First-principles data

ScIrSn (F-43m) was studied in PET-OMAD-S (machine-learned potential), where its longitudinal speed of sound in a polycrystal equals 4.070 km/s, its transverse speed of sound in a polycrystal equals 1.680 km/s and its elastic Debye temperature equals 205.9 K.
Within PET-OMat-S+D3(BJ) (machine-learned potential), Au2H2SeS (Cm) (remark: doubtful: it relaxed to a cell whose proportions differ from the given one's by over 8%) is found to have a volume of 18.8 Å³/atom.
Within PET-OMat-S (machine-learned potential), SrZn3Al (I4mm) is found to have a volume of 21.2 Å³/atom.
Cu2Hg2Sc2TeS5 (P1) was studied in BEEF-vdW (remark: doubtful: it includes the strain energy of another functional's geometry), where its energy of formation equals -0.76 eV/atom.